{"formula": "Sc2AlTl", "sg": "No. 225", "xc": "LDA", "lowest q = 0 optical phonon frequency ν_opt (minus sign if imaginary) [cm⁻¹]": 145.1}